{"compound": "YRhTe", "space_group": "F-43m, cubic", "method": "r2SCAN+SOC", "remark": "The undoped crystal's own electrons and holes change the coefficient by 10 μV/K or more up to 10¹⁹ per cm³ at 900 K, and the second set's often at heavier doping and lower temperature too. Those values hang on the gap, and on giving electrons and holes the same relaxation time. r2SCAN usually makes a gap too narrow. HSE06 gives these bands a gap of 0.79 eV", "intrinsic carrier concentration at 300 K [cm⁻³]": 1.1e+14, "intrinsic carrier concentration at 600 K [cm⁻³]": 8.9e+16, "intrinsic carrier concentration at 900 K [cm⁻³]": 1.4e+18}
{"compound": "ordered Ga0.5Al0.5Sb", "space_group": "I-42d, tetragonal", "method": "r2SCAN+SOC", "remark": "The undoped crystal's own electrons and holes change the coefficient by 10 μV/K or more up to 10¹⁸ per cm³ at 900 K, and the second set's often at heavier doping and lower temperature too. Those values hang on the gap, and on giving electrons and holes the same relaxation time. r2SCAN usually makes a gap too narrow. HSE06 gives these bands a gap of 1.23 eV", "intrinsic carrier concentration at 600 K [cm⁻³]": 5.1e+15, "intrinsic carrier concentration at 900 K [cm⁻³]": 2.2e+17}
{"compound": "CaZn2P2", "space_group": "P-3m1, trigonal", "method": "r2SCAN+SOC", "remark": "The undoped crystal's own electrons and holes change the coefficient by 10 μV/K or more up to 10¹⁸ per cm³ at 900 K, and the second set's often at heavier doping and lower temperature too. Those values hang on the gap, and on giving electrons and holes the same relaxation time. r2SCAN usually makes a gap too narrow. HSE06 gives these bands a gap of 1.51 eV", "intrinsic carrier concentration at 600 K [cm⁻³]": 1.5e+15, "intrinsic carrier concentration at 900 K [cm⁻³]": 1.1e+17}
{"compound": "ordered BeSnAs0.5P1.5", "space_group": "C2, monoclinic", "method": "r2SCAN+SOC", "remark": "The undoped crystal's own electrons and holes change the coefficient by 10 μV/K or more up to 10¹⁸ per cm³ at 900 K, and the second set's often at heavier doping and lower temperature too. Those values hang on the gap, and on giving electrons and holes the same relaxation time. r2SCAN usually makes a gap too narrow. HSE06 gives these bands a gap of 1.44 eV", "intrinsic carrier concentration at 600 K [cm⁻³]": 1.6e+15, "intrinsic carrier concentration at 900 K [cm⁻³]": 1e+17}
{"compound": "Bi2Ge3Te6", "space_group": "R3m, rhombohedral", "method": "HSE06+SOC", "intrinsic carrier concentration at 300 K [cm⁻³]": 2.9e+19, "intrinsic carrier concentration at 600 K [cm⁻³]": 8.7e+19, "intrinsic carrier concentration at 900 K [cm⁻³]": 1.7e+20}
{"compound": "CuSi2P3", "space_group": "Cc", "method": "HSE06+SOC", "intrinsic carrier concentration at 600 K [cm⁻³]": 5.8e+15, "intrinsic carrier concentration at 900 K [cm⁻³]": 2.8e+17}
{"compound": "TiRuIrGa", "space_group": "F-43m, cubic", "method": "r2SCAN+SOC", "remark": "The undoped crystal's own electrons and holes change the coefficient by 10 μV/K or more up to 10¹⁹ per cm³ at 300 K, up to 10²⁰ at 600 K and up to 10²⁰ at 900 K, and the second set's often at heavier doping and lower temperature too. Those values hang on the gap, and on giving electrons and holes the same relaxation time. HSE06 gives these bands a gap of 0.52 eV", "intrinsic carrier concentration at 300 K [cm⁻³]": 1e+19, "intrinsic carrier concentration at 600 K [cm⁻³]": 4.7e+19, "intrinsic carrier concentration at 900 K [cm⁻³]": 1.1e+20}
{"compound": "cubic zinc nitride", "method": "r2SCAN+SOC", "remark": "The undoped crystal's own electrons and holes change the coefficient by 10 μV/K or more up to 10¹⁹ per cm³ at 300 K, up to 10²⁰ at 600 K and up to 10²⁰ at 900 K, and the second set's often at heavier doping and lower temperature too. Those values, of which some even have their sign reversed, hang on the gap, and on giving electrons and holes the same relaxation time. r2SCAN usually makes a gap too narrow. HSE06 gives these bands a gap of 0.93 eV", "intrinsic carrier concentration at 300 K [cm⁻³]": 2.8e+17, "intrinsic carrier concentration at 600 K [cm⁻³]": 2.8e+18, "intrinsic carrier concentration at 900 K [cm⁻³]": 8.9e+18}
{"compound": "Ge3Te2Se", "space_group": "P3m1", "method": "r2SCAN+SOC", "remark": "The undoped crystal's own electrons and holes change the coefficient by 10 μV/K or more up to 10¹⁸ per cm³ at 600 K and up to 10¹⁹ at 900 K, and the second set's often at heavier doping and lower temperature too. Those values, of which some even have their sign reversed, hang on the gap, and on giving electrons and holes the same relaxation time. r2SCAN usually makes a gap too narrow. HSE06 gives these bands a gap of 0.57 eV", "intrinsic carrier concentration at 300 K [cm⁻³]": 3e+15, "intrinsic carrier concentration at 600 K [cm⁻³]": 6.6e+17, "intrinsic carrier concentration at 900 K [cm⁻³]": 5.9e+18}
{"compound": "AuInGeS3", "space_group": "Cmcm, orthorhombic", "method": "HSE06+SOC", "intrinsic carrier concentration at 600 K [cm⁻³]": 2.2e+14, "intrinsic carrier concentration at 900 K [cm⁻³]": 2.5e+16}
{"compound": "Ca2Ni3O8", "space_group": "C2/m, monoclinic", "method": "r2SCAN+U+SOC", "remark": "The undoped crystal's own electrons and holes change the coefficient by 10 μV/K or more up to 10¹⁹ per cm³ at 900 K, and the second set's often at heavier doping and lower temperature too. Those values hang on the gap, and on giving electrons and holes the same relaxation time. HSE06 gives these bands a gap of 2.47 eV", "intrinsic carrier concentration at 600 K [cm⁻³]": 1.4e+16, "intrinsic carrier concentration at 900 K [cm⁻³]": 1.1e+18}
{"compound": "Ba2TiSe3S", "space_group": "Immm, orthorhombic", "method": "HSE06+SOC", "intrinsic carrier concentration at 300 K [cm⁻³]": 1.6e+16, "intrinsic carrier concentration at 600 K [cm⁻³]": 1.7e+18, "intrinsic carrier concentration at 900 K [cm⁻³]": 1.1e+19}
{"compound": "triclinic ruthenium tetraphosphide", "method": "HSE06+SOC", "intrinsic carrier concentration at 900 K [cm⁻³]": 1.6e+15}
{"compound": "Ag3PSe4", "space_group": "I-42m, tetragonal", "method": "HSE06+SOC", "intrinsic carrier concentration at 900 K [cm⁻³]": 2.4e+16}
{"compound": "beta-gallium selenide", "space_group": "P6_3/mmc, hexagonal", "method": "r2SCAN+SOC", "intrinsic carrier concentration at 900 K [cm⁻³]": 8e+15}
{"compound": "Ba3Hf2Se7", "space_group": "I4/mmm, tetragonal", "method": "r2SCAN+SOC", "remark": "The undoped crystal's own electrons and holes change the coefficient by 10 μV/K or more up to 10¹⁸ per cm³ at 600 K and up to 10¹⁹ at 900 K, and the second set's often at heavier doping and lower temperature too. Those values, of which some even have their sign reversed, hang on the gap, and on giving electrons and holes the same relaxation time. r2SCAN usually makes a gap too narrow. HSE06 gives these bands a gap of 0.94 eV", "intrinsic carrier concentration at 300 K [cm⁻³]": 1.6e+14, "intrinsic carrier concentration at 600 K [cm⁻³]": 2e+17, "intrinsic carrier concentration at 900 K [cm⁻³]": 2.9e+18}
{"compound": "SrPdSi", "space_group": "P213", "method": "r2SCAN+SOC", "remark": "The undoped crystal's own electrons and holes change the coefficient by 10 μV/K or more up to 10²¹ per cm³ at 300 K, up to 10²¹ at 600 K and up to 10²¹ at 900 K, and the second set's often at heavier doping and lower temperature too. Those values hang on the overlap, and on giving electrons and holes the same relaxation time. HSE06 gives these bands no gap", "intrinsic carrier concentration at 300 K [cm⁻³]": 1.2e+21, "intrinsic carrier concentration at 600 K [cm⁻³]": 1.2e+21, "intrinsic carrier concentration at 900 K [cm⁻³]": 1.3e+21}
{"compound": "ZrCoP", "space_group": "Pnma, orthorhombic", "method": "HSE06+SOC", "intrinsic carrier concentration at 300 K [cm⁻³]": 1.3e+20, "intrinsic carrier concentration at 600 K [cm⁻³]": 2.6e+20, "intrinsic carrier concentration at 900 K [cm⁻³]": 4.4e+20}
{"compound": "Cu2ZnSnTeSe3", "space_group": "Cm, monoclinic", "method": "HSE06+SOC", "intrinsic carrier concentration at 300 K [cm⁻³]": 2.4e+14, "intrinsic carrier concentration at 600 K [cm⁻³]": 1.1e+17, "intrinsic carrier concentration at 900 K [cm⁻³]": 1.4e+18}
{"compound": "cesium lead bromide", "space_group": "P4/mbm, tetragonal", "method": "HSE06+SOC", "intrinsic carrier concentration at 900 K [cm⁻³]": 2.5e+15}
{"compound": "Ni3Ti-type ZrPt3", "method": "HSE06+SOC", "intrinsic carrier concentration at 300 K [cm⁻³]": 4.7e+20, "intrinsic carrier concentration at 600 K [cm⁻³]": 4.9e+20, "intrinsic carrier concentration at 900 K [cm⁻³]": 5.3e+20}
{"compound": "HgCd2Te3", "space_group": "Cc, monoclinic", "method": "HSE06+SOC", "intrinsic carrier concentration at 600 K [cm⁻³]": 7.2e+15, "intrinsic carrier concentration at 900 K [cm⁻³]": 1.5e+17}
{"compound": "Sb8Te9", "space_group": "R-3m", "method": "r2SCAN+SOC", "remark": "The undoped crystal's own electrons and holes change the coefficient by 10 μV/K or more up to 10¹⁹ per cm³ at 300 K, up to 10²⁰ at 600 K and up to 10²⁰ at 900 K, and the second set's often at heavier doping and lower temperature too. Those values, of which some even have their sign reversed, hang on the overlap, and on giving electrons and holes the same relaxation time. r2SCAN can close a real gap. HSE06 gives these bands no gap", "intrinsic carrier concentration at 300 K [cm⁻³]": 1.3e+19, "intrinsic carrier concentration at 600 K [cm⁻³]": 3.2e+19, "intrinsic carrier concentration at 900 K [cm⁻³]": 6.2e+19}
{"compound": "TlPd3O4", "space_group": "Fm-3m", "method": "r2SCAN+SOC", "remark": "The undoped crystal's own electrons and holes change the coefficient by 10 μV/K or more up to 10¹⁸ per cm³ at 900 K, and the second set's often at heavier doping and lower temperature too. Those values hang on the gap, and on giving electrons and holes the same relaxation time. r2SCAN usually makes a gap too narrow. HSE06 gives these bands a gap of 1.96 eV", "intrinsic carrier concentration at 600 K [cm⁻³]": 1.9e+15, "intrinsic carrier concentration at 900 K [cm⁻³]": 2.6e+17}